Calculated properties

compound & symmetry & system & method & remark & result \\
\hline
4H-SiC & P63mc & B on C's site, 4H polytype, charge 0, spin 1/2, on the quasi-cubic site of C, about C1 symmetry, nucleus: C with 4 Si at 1.89 to 1.91 Å, 3.06 Å from the atom with the most spin, mean of 2 alike & HSE06 & - & isotropic HFCC for ¹³C 17.1 MHz; axial component b of the carbon-13 hyperfine tensor (A∥ = a + 2b) 11.0 MHz; spin density integrated over the atom's Voronoi cell 0.100 electrons; PAW-sphere s spin population of the atom 0.004 electrons; p-projected spin magnetization within the atom's PAW sphere 0.060 electrons \\
C & Fd-3m & Cl on C's site, charge -2, spin 1/2, about Cs symmetry, nucleus: C with 4 C at 1.53 to 1.59 Å, 4.56 Å from the atom with the most spin & r2SCAN on HSE06 geometries & in a test radical the isotropic part was over 25% off the all-electron value & isotropic HFCC for ¹³C 26.6 MHz; axial component b of the carbon-13 hyperfine tensor (A∥ = a + 2b) 0.41 MHz \\
β-gallia & C2/m & C$_{O}$ center, charge +1, spin 1/2, on the O site with 3 Ga at a mean 1.87 Å, about Cs symmetry, nucleus: C with 1 O at 1.45 Å and 3 Ga at 1.97 to 2.27 Å, part of the defect and with the most spin & PBEsol on HSE06 geometries & this charge is never the stable one & isotropic HFCC for ¹³C 74.8 MHz; axial component b of the carbon-13 hyperfine tensor (A∥ = a + 2b) 53.6 MHz; spin density integrated over the atom's Voronoi cell 0.542 electrons \\
β-trisilicon tetranitride & P6$_3$/m & C$_{Si}$–V$_{N}$ center, charge -2, spin 1/2, on the N site with 3 Si at a mean 1.74 Å, about C1 symmetry, nucleus: C with 2 N at 1.45 to 1.47 Å and 1 Si at 1.97 Å, part of the defect and with the most spin & r2SCAN on HSE06 geometries & in a test radical the isotropic part was over 25% off the all-electron value & isotropic HFCC for ¹³C 260 MHz; axial component b of the carbon-13 hyperfine tensor (A∥ = a + 2b) 76.6 MHz \\